Calculated properties

Formula	Symmetry	Case	Functional	Remark	Formation energy [eV]
AgGa9Y2	P4/mmm	neutral Ga-site vacancy (site 3 of 4), 24-atom cell, μ_i = μ_i(pure element)	DFT (r2SCAN)	-	0.57
Ba2MgCu3As4	P-4m2	neutral C interstitial, 30-atom cell, from the pure elements	DFT (r2SCAN)	-	3.60
MoSTe	P3m1	neutral H in an interstitial position, 36-atom cell, μ_i = μ_i(pure element)	r2SCAN+rVV10	-	0.99
Ge7SeSnTe7	P1	neutral Ge-site vacancy (site 6 of 7), 32-atom cell, μ_i = μ_i(pure element)	hybrid DFT (HSE06)	doubtful: it includes the strain energy of another functional's geometry	0.24
Mo4S5SeTe2	Pm	neutral Li in an interstitial position, 24-atom cell, μ_i = μ_i(pure element)	r2SCAN+D3(BJ)	-	-0.97
Al8Cu2IrRu	C222	neutral Cu-site vacancy (next to 8 Al and 2 Ru), 36-atom cell, μ_i = μ_i(pure element)	hybrid DFT (HSE06)	doubtful: it includes the strain energy of another functional's geometry	1.05
Ta4WMo3	Pmmm	neutral Mo vacancy (site 1 of 2), 32-atom cell, from the pure elements	DFT (r2SCAN)	-	3.57
Al2Au2Y	I4/mmm	neutral Y-site vacancy, 25-atom cell, μ_i = μ_i(pure element)	SCAN+rVV10	doubtful: it includes the strain energy of another functional's geometry	4.55
Br4HgLi2	P-42m	neutral Br-site vacancy, 28-atom cell, μ_i = μ_i(pure element)	DFT (PBEsol)	-	2.49
Al2CuIr2NiTi2	P-4m2	neutral Ti antisite on the Cu site, 32-atom cell, μ_i = μ_i(pure element)	DFT (r2SCAN)	doubtful	-0.33
AlGaMg6	P4/mmm	neutral Ga antisite on the Al site, 64-atom cell, μ_i = μ_i(pure element)	DFT (r2SCAN)	-	-0.37
AlIn2N8Sc5	P2/m	neutral Sc antisite on the In site (site 2 of 2), 32-atom cell, μ_i = μ_i(pure element)	r2SCAN+D3(BJ)-ATM	-	-4.58
AlCo3Ga2	P4/mmm	neutral N in an interstitial position, 24-atom cell, μ_i = μ_i(pure element)	BEEF-vdW	doubtful: it includes the strain energy of another functional's geometry	2.79
Au3InSbBi	P21/m	neutral Bi vacancy, 24-atom cell, from the pure elements	hybrid DFT (HSE06)	doubtful: it includes the strain energy of another functional's geometry	0.06
Al2Hf3O12Sr3	R3	neutral Hf antisite on the Al site (site 2 of 2), 40-atom cell, μ_i = μ_i(pure element)	r2SCAN+D3(BJ)-ATM	doubtful: it includes the strain energy of another functional's geometry	0.59
CuMoTi2	Fm-3m	neutral Mo antisite on the Ti site, 32-atom cell, μ_i = μ_i(pure element)	r2SCAN+D3(BJ)	-	0.83
Pd2AgZn	Fm-3m	neutral Zn vacancy, 32-atom cell, from the pure elements	DFT (LDA)	doubtful: it includes the strain energy of another functional's geometry	2.83
CuKS3Th	Cmcm	neutral Th-site vacancy, 36-atom cell, μ_i = μ_i(pure element)	vdW-DF2	doubtful: it includes the strain energy of another functional's geometry	8.92
AlSbSe4	C2/m	neutral Sb-site vacancy, 36-atom cell, μ_i = μ_i(pure element)	r2SCAN+D3(BJ)-ATM	doubtful: it includes the strain energy of another functional's geometry	2.99
MoSSe9Ta4	R3m	neutral S antisite on the Se site (site 1 of 9), 45-atom cell, μ_i = μ_i(pure element)	rVV10	-	-0.61
GaPt2Si	P21/m	neutral Ga antisite on the Si site, 32-atom cell, μ_i = μ_i(pure element)	DFT (PBEsol)	-	0.33
B2MoSc	Amm2	neutral Sc antisite on the Mo site, 28-atom cell, μ_i = μ_i(pure element)	MACE-MPA-0 (machine-learned potential)	-	0.37
Ge9Sn7	P3m1	neutral Sn-site vacancy (site 2 of 7), supercell size: 48 atoms, chemical potential limit: Ge-rich	DFT (r2SCAN)	doubtful	2.70
Bi2GeLa6Te3	C2/m	neutral Ge antisite on the Bi site, 36-atom cell, μ_i = μ_i(pure element)	DFT (PBEsol)	-	0.33
N3Nb2Zr	P-6m2	neutral N-site vacancy (site 1 of 3), 48-atom cell, μ_i = μ_i(pure element)	r2SCAN+rVV10	-	3.61
Ga2La5Sn	I4/mcm	neutral Ga antisite on the Sn site, 32-atom cell, μ_i = μ_i(pure element)	BEEF-vdW	doubtful: it includes the strain energy of another functional's geometry	0.80
C3Ge2Si3	Amm2	neutral Si-site vacancy (3-fold site), 32-atom cell, μ_i = μ_i(pure element)	DFT (LDA)	doubtful: it includes the strain energy of another functional's geometry	-0.41
Y3Sc2AlN6	C2/m	neutral Sc-on-Y antisite (site 2 of 2), 36-atom cell, from the pure elements	rMS-RPBEl	doubtful: it includes the strain energy of another functional's geometry	-0.56
La2IrAu3Ga4	P-4m2	neutral Au vacancy (5-fold site), 30-atom cell, from the pure elements	DFT (r2SCAN)	-	1.90
CdF8Mg3	Cmmm	neutral F-site vacancy (next to 3 Mg), 24-atom cell, μ_i = μ_i(pure element)	DFT (PBEsol)	-	6.32
Sc8SiAs3Te4	R-3m	neutral As-on-Sc antisite (next to 3 As and 3 Te), 32-atom cell, from the pure elements	DFT (r2SCAN)	-	3.75
Ag5InF8	I-4	neutral Ag vacancy (4-fold site), 28-atom cell, from the pure elements	r2SCAN+D3(BJ)-ATM	doubtful: it includes the strain energy of another functional's geometry	1.16